HfTiCu in P4/mmm; DFT (r2SCAN); electronic density of states N(EF) with SO coupling: 0.43 per eV per atom; cohesive energy per atom with spin-orbit coupling (SOC): 4.97 eV atom⁻¹
EuPtIn4 in #63; DFT (r2SCAN); Vzz at the Eu nucleus: 9.80 ×10²¹ V/m²; europium electric field gradient (EFG) asymmetry parameter: 0.02; size of the Eu NMR quadrupolar coupling CQ: 214 MHz; position of the highest-frequency peak in the europium NQR spectrum: 64.2 MHz
Ca2NiSbO6 in P21/m; r2SCAN+U; electronic DOS at the Fermi energy: 0.048 per eV per atom
ZrAu2Zn3 in #191; DFT (r2SCAN); avg. Bader vol. (Zr): 16.5 Å3; avg. Bader vol. (Au): 20.9 Å3; avg. Bader vol. (Zn): 14.2 Å3
CaLaNiAu in #38; DFT (r2SCAN); electronic DOS at the Fermi energy: 0.75 per eV per atom
BaNiRhGe2 in #119; DFT (r2SCAN); wavelength of the dip in reflectivity: 500 nm; reflectance R(λ_dip): 38 %
Pd5HgSe in #123; DFT (r2SCAN); avg. Bader vol. (Pd): 16.5 Å3; avg. Bader vol. (Hg): 17.6 Å3; avg. Bader vol. (Se): 15.8 Å3
IrGaSn3 in #12; DFT (r2SCAN); average volume per atom: 22.3 A^3/atom
Ca3CuAl3Ge2 in #189; DFT (r2SCAN); reflectance (λ = 450 nm): 54 %; reflectance (λ = 550 nm): 58 %; reflectance (λ = 633 nm): 59 %; reflectance (λ = 650 nm): 59 %
NdRuSi in #129; DFT (r2SCAN); imaginary part of the dielectric constant due to interband transitions at 3 eV: 10; imaginary part of the dielectric constant due to interband transitions at 5 eV: 10
CsPbAsS4 in #4; r2SCAN+rVV10; cesium 5p occupation number per atom: 6.0; centroid of the occupied Cs 5p PDOS (E_VBM = 0): -7.49 eV; lead 6s occupation number per atom: 2.0; centroid of the occupied Pb 6s PDOS (E_VBM = 0): -6.41 eV; lead 6p occupation number per atom: 1.4; arsenic 4s occupation number per atom: 1.4
NiPtP in #31; DFT (r2SCAN); plasma frequency: 3.72 eV; vF,rms: 4.43 ×10⁵ m/s; resistivity–mean free path product (ρλ): 16.5 ×10⁻¹⁶ Ω m²; lowest plasma frequency ωp: 3.24 eV; maximum plasma frequency: 4.34 eV; resistivity–mean free path product along the best axis: 12.4 ×10⁻¹⁶ Ω m²
RbK2GaI4 in P2/m; r2SCAN+rVV10; average volume per atom: 42.5 A^3/atom
AcOsSiH in #129; DFT (r2SCAN); electronic density of states N(EF) with SO coupling: 0.35 per eV per atom
Zn4P6N12Te in I-43m; r2SCAN shifted to the HSE06 gap; static refractive index n(0): 2.06; electronic part of the relative permittivity (εel): 4.26; refractive index n (λ = 589 nm): 2.11; Abbe number: 37; photon energy at which the direct absorption coefficient reaches 1 μm⁻¹: 5.87 eV; calculated absorption threshold measured from the band-gap energy: 0.07 eV
Cr2TeSe2 in #71; DFT (r2SCAN); ⟨ε2^inter⟩ (800–2500 nm): 14